First-principles data

We ran r2SCAN on BiCaLi (P6_3/mmc) and found that its volume is 26.1 Å³/atom. We ran v2-sregTM on Rh2SrBa3O9 (P-3m1) and found that its density of states within about 0.4 eV of the Fermi level is 0.397 states/eV per atom, its spin polarisation near the Fermi level is -74.07 % and its largest spin moment on one atom is 1.059 μB.